Simulation summary

Calculations on a Cu_{i} center in c-BN with r2SCAN meta-GGA yield a shortest Cu–N bond length, q = +2 of 1.71 Å, a shortest Cu–N bond length, q = +1 of 1.76 Å and a shortest Cu–B bond length, q = -1 of 1.71 Å.
Calculations on the Mg + Hf system (two neutral atoms in free space) (lowest potential curve found, separated-atom asymptote set to zero) with scalar-relativistic ωB97M-V (remark: not checked against measurements) yield an interaction energy at a separation of 0.6 Å of 682.9 eV, an interaction energy at a separation of 0.7 Å of 394.7 eV and an interaction energy at a separation of 0.8 Å of 244.3 eV.